an O vacancy near the interface of monoclinic ZrO2(001) on amorphous SiO2, 0.5 Å into the monoclinic ZrO2 from interface 2, at a site bonded to 1 Si + 2 Zr | TASK (remark: one site in one model; shallow levels aren't counted; a nearby site is lower; a lower state of another sort isn't counted) | favoured charge state with the Fermi level at the valence band edge of monoclinic ZrO₂: 2 e | charge state of lowest formation energy, Fermi level at the CBM of monoclinic ZrO₂: 0.00 e